DFT results

| Compound | Symmetry | Method | Surface energy [J/m²] |
|---|---|---|---|
| Ni2In-type Zr₂Al(101̄3) | - | DFT-r2SCAN | 1.9 |
| Te₁₇Se₁₂(100) | P1 | r²SCAN+rVV10 | 0.2 |